Calculated properties

At the r2SCAN level, Ti2MoGe (P4/mmm) shows an interband ε_2 averaged over 800–2500 nm of 31.
According to r2SCAN+rVV10, Tl₃ErBi₂Se₆ (C2/m) has a n(Bi 6p) per atom summed over filled states of 2.3, a n(Se 4p) per atom summed over filled states of 4.6 and an occupied Se 4p band center relative to the valence band maximum of -2.41 eV.
At the r2SCAN level, Cu₂MgSnSe₄ (copper magnesium tin selenide) (P4̄2m) shows a compression modulus of 59 GPa.
According to r2SCAN, TmPtGe₂ (Immm) has an atomic volume of 18.9 Å^3/atom.
According to r2SCAN, Sr₂Ni₄AlGe₃ (P4̄m2) has a minimum Ni–Ge interatomic distance of 2.40 angstrom, a minimum Ni–Al interatomic distance of 2.45 angstrom and a minimum Sr–Ni interatomic distance of 3.19 angstrom.
At the r2SCAN level, Sc3N2S (P-3m1) shows an atomic volume of 13.3 Å^3/atom.
According to r2SCAN, Ag₈Zn₃Ga₂ (C2/m) has a minimum Ag–Zn interatomic distance of 2.52 angstrom, a minimum Ag–Ga interatomic distance of 2.59 angstrom and a smallest zinc–zinc separation d_min of 2.60 angstrom.
According to r2SCAN+U, K₃MoF₇ (Cm) has a width of the fully spin-polarized energy window below the VBM of 2.22 eV and a width of the fully spin-polarized energy window above the CBM of 0.83 eV.